Calculated properties

| formula | symmetry | theory | formation energy [eV/atom] | experimental value |
|---|---|---|---|---|
| Li₂NiV₃O₁₀ | Pm | PBE+U | -2.06 | - |
| cubic ZrO2 | Fm-3m | SevenNet-l3i5 (machine-learned potential) | -3.28 | ZrO2 (phase not stated): formation enthalpy = -1100.8 kJ/mol (298 K) |
| Sc3GaN4 | C2/m | r²SCAN | -1.65 | - |
| rock-salt InN | - | GGA-PBE | 0.12 | InN (P63mc): formation enthalpy = -4.8 kcal/mol, or -0.104 eV/atom (298 K) |